Calculated properties

According to r2SCAN-L, Cd4Mg2SeTe5 (space group P3m1) has an E_f of -0.7 eV per atom.
According to HSE, GeHfO8Sn2 (space group P2/m) has an E_f of -2.2 eV per atom.
At the GGA-PBEsol level, Mg5Si (space group P-62m) shows an E_f of 0.1 eV per atom.
According to DFT-LDA, Ga2LaMn2 (space group I4/mmm) (remark: not the ground state; doubtful: it includes the strain energy of another functional's geometry) has an E_f of -0.1 eV per atom.